| Formula | Symmetry | Functional | Remark | Energy of mixing from AlN and ScN in the P63mc structure [meV/atom] |
|---|---|---|---|---|
| ScAlN₂ | Cm, #8 | DFT (PBEsol) | doubtful: the cell and its end members may not have kept one structure | 114.9 |